Calculations on an O atom (bonded to 3 Ga at 1.87 to 1.90 Å) in low-density a-InGaZnO4 (ρ = 4.75 g/cm³) (quenched structure 6, no defects) with HSE06 on r2SCAN geometries (remark: such values missed their lab check; a learned potential made the glass) yield a quadrupole coupling C_Q of ¹⁷O of 6.03 MHz.